Q: What does r²SCAN+rVV10 give for the reaction Ru(EtCp)2 → C14H17Ru* + H* (by C-H scission; Ru(EtCp)2 = bis(ethylcyclopentadienyl)ruthenium) at a full inhibitor layer of butanethiol (bound by BuSH → C4H9S* + ½ H2; 5.7 per nm²), less one molecule per cell, on clean Ru(0001) (lateral cell area: 1.57 nm²) (remark: an unconfirmed saddle)?
A: The Bader charge on the reacting Ru atom in the transition state is 0.10 e, the Bader charge on the reacting C atom in the transition state is -0.16 e and the Bader charge on the reacting H atom in the transition state is -0.05 e.